DFT results

When Ag$_{2}$MnP$_{2}$S$_{6}$ (C2/c) is calculated with r²SCAN+rVV10 shifted to the HSE06 gap, the onset of direct absorption at 1 per μm is 3.47 eV, the computed onset above band gap is 0.21 eV, the onset of direct absorption at 10 per μm is 3.93 eV, the direct absorption at 589 nm is 0.00 per μm and the efficiency of an ideal solar cell 0.5 μm thick by direct absorption is 1.5 %. We ran r²SCAN shifted to the HSE06 gap+SOC on Sr$_{2}$ZnO$_{2}$IBr (I4mm) and found that its onset of direct absorption at 1 per μm is 4.29 eV, its computed onset above band gap is 1.14 eV, its onset of direct absorption at 10 per μm is 5.13 eV, its direct absorption at 589 nm is 0.00 per μm and its efficiency of an ideal solar cell 0.5 μm thick by direct absorption is 0.0 %. When VP3O9 (Cc) is calculated with r²SCAN+U shifted to the HSE06 gap, the onset of direct absorption at 1 per μm is 3.49 eV, the computed onset above band gap is 0.08 eV, the onset of direct absorption at 10 per μm is 5.73 eV, the direct absorption at 589 nm is 0.00 per μm and the efficiency of an ideal solar cell 0.5 μm thick by direct absorption is 1.0 %. We ran r²SCAN+rVV10 shifted to the HSE06 gap on CsLiS (P4/nmm) and found that its onset of direct absorption at 1 per μm is 3.49 eV, its computed onset above band gap is 0.03 eV, its onset of direct absorption at 10 per μm is 4.75 eV, its direct absorption at 589 nm is 0.00 per μm and its efficiency of an ideal solar cell 0.5 μm thick by direct absorption is 1.0 %. We ran r²SCAN+U shifted to the HSE06 gap on SrCa$_{2}$CoF$_{8}$ (P2/m) and found that its onset of direct absorption at 1 per μm is 6.72 eV, its computed onset above band gap is 0.86 eV, its onset of direct absorption at 10 per μm is 7.47 eV, its direct absorption at 589 nm is 0.00 per μm and its efficiency of an ideal solar cell 0.5 μm thick by direct absorption is 0.0 %. When SrTh(BO$_{3}$)$_{2}$ (R$\bar{3}$) is calculated with r²SCAN shifted to the HSE06 gap, the onset of direct absorption at 1 per μm is 6.67 eV, the computed onset above band gap is 0.29 eV, the onset of direct absorption at 10 per μm is 7.23 eV, the direct absorption at 589 nm is 0.00 per μm and the efficiency of an ideal solar cell 0.5 μm thick by direct absorption is 0.0 %. We ran r²SCAN+U shifted to the HSE06 gap on Bi$_{2}$Ga$_{2}$Cr$_{2}$O$_{9}$ (Pbam) and found that its onset of direct absorption at 1 per μm is 3.69 eV, its computed onset above band gap is 0.59 eV, its onset of direct absorption at 10 per μm is 4.95 eV, its direct absorption at 589 nm is 0.00 per μm and its efficiency of an ideal solar cell 0.5 μm thick by direct absorption is 0.6 %. When MgCdS2 (P-4m2) is calculated with r²SCAN shifted to the HSE06 gap, the onset of direct absorption at 1 per μm is 3.03 eV, the computed onset above band gap is 0.03 eV, the onset of direct absorption at 10 per μm is 3.76 eV, the direct absorption at 589 nm is 0.00 per μm and the efficiency of an ideal solar cell 0.5 μm thick by direct absorption is 4.1 %. When Li$_{3}$W(PO$_{4}$)$_{2}$ (C2/m) is calculated with r²SCAN+U shifted to the HSE06 gap, the onset of direct absorption at 1 per μm is 3.85 eV, the computed onset above band gap is 0.21 eV, the onset of direct absorption at 10 per μm is 4.01 eV, the direct absorption at 589 nm is 0.00 per μm and the efficiency of an ideal solar cell 0.5 μm thick by direct absorption is 0.2 %. When Na$_{3}$FeS$_{3}$ (P2$_{1}$/c) is calculated with r²SCAN shifted to the HSE06 gap, the onset of direct absorption at 1 per μm is 2.86 eV, the computed onset above band gap is 0.04 eV, the onset of direct absorption at 10 per μm is 3.00 eV, the direct absorption at 589 nm is 0.00 per μm and the efficiency of an ideal solar cell 0.5 μm thick by direct absorption is 6.2 %. We ran r²SCAN+U+rVV10 shifted to the HSE06 gap on RbTl2VCl6 (R-3) and found that its onset of direct absorption at 1 per μm is 3.63 eV, its computed onset above band gap is 0.82 eV, its onset of direct absorption at 10 per μm is 4.84 eV, its direct absorption at 589 nm is 0.00 per μm and its efficiency of an ideal solar cell 0.5 μm thick by direct absorption is 1.8 %. We ran r²SCAN shifted to the HSE06 gap on BaLaCuO2(BO3) (P4bm) and found that its onset of direct absorption at 1 per μm is 3.56 eV, its computed onset above band gap is 0.78 eV, its onset of direct absorption at 10 per μm is 3.60 eV, its direct absorption at 589 nm is 0.00 per μm and its efficiency of an ideal solar cell 0.5 μm thick by direct absorption is 0.8 %.